When rhombohedral aluminium carbide is calculated with BSE on r2SCAN, the C K-edge linear dichroism is 0.90 Mb and the energy of the first C K-edge peak below the conduction band minimum (BSE) is -3.5 eV.
When calcium carbodiimide (R3̄m) is calculated with BSE on r2SCAN, the C K-edge linear dichroism is 20.80 Mb and the energy of the first C K-edge peak below the conduction band minimum (BSE) is 3.4 eV.
We ran BSE on r2SCAN on Sm₂(CN₂)₃ (C2/m) and found that its C K-edge linear dichroism is 20.10 Mb and its energy of the first C K-edge peak below the conduction band minimum (BSE) is 1.9 eV.
When tetraboron carbide (Cm) is calculated with BSE on r2SCAN, the C K-edge linear dichroism is 6.80 Mb and the energy of the first C K-edge peak below the conduction band minimum (BSE) is 0.6 eV.